{"compound": "Li₄Zn₃", "space_group": "P6/mmm", "method": "PET-OMAD-S (machine-learned potential)", "remark": "without LO-TO splitting", "top optical phonon [cm-1]": 487}
{"compound": "H3CdSCl3", "space_group": "Pm", "method": "PET-MAD-S 1.6+D3(BJ) (machine-learned potential)", "remark": "without LO-TO splitting", "top optical phonon [cm-1]": 2511}
{"compound": "CaMgZr₂O₆", "space_group": "Pmn2₁", "method": "MACE-MPA-0 (machine-learned potential)", "remark": "without LO-TO splitting", "top optical phonon [cm-1]": 723}
{"compound": "RuFe₃Ga₄", "space_group": "P4/mmm", "method": "PET-OMat-S (machine-learned potential)", "remark": "without LO-TO splitting", "top optical phonon [cm-1]": 240}
{"compound": "WSiC₂", "space_group": "P6₃mc", "method": "PET-OMAD-S (machine-learned potential)", "remark": "without LO-TO splitting", "top optical phonon [cm-1]": 777}
{"compound": "C₄H₁₂F₂CuN₂₀", "space_group": "P4nc", "method": "rVV10", "remark": "without LO-TO splitting", "top optical phonon [cm-1]": 3413}
{"compound": "Y4IrNi3", "space_group": "I4/mmm", "method": "DFT (PBEsol)", "remark": "without LO-TO splitting", "top optical phonon [cm-1]": 208}
{"compound": "Hf₄N₂O₅", "space_group": "I4cm", "method": "r2SCAN meta-GGA", "remark": "without LO-TO splitting", "top optical phonon [cm-1]": 786}
{"compound": "ordered Hg₀.₅Zn₀.₅S₀.₅Te₀.₅", "space_group": "R3m", "method": "DFT (PBEsol)", "remark": "without LO-TO splitting", "top optical phonon [cm-1]": 291}
{"compound": "TiNi7", "space_group": "P-6m2", "method": "MEAM (force field)", "remark": "without LO-TO splitting", "top optical phonon [cm-1]": 345}
{"compound": "Pd₇PbSb₂", "space_group": "Fmmm", "method": "DFT (PBEsol)", "remark": "doubtful: it relaxed to a cell whose proportions differ from the given one's by over 8%; without LO-TO splitting", "top optical phonon [cm-1]": 210}
{"compound": "Nb₂TaVSi₄Sb₄", "space_group": "I4mm", "method": "PET-OMat-S (machine-learned potential)", "remark": "without LO-TO splitting", "top optical phonon [cm-1]": 386}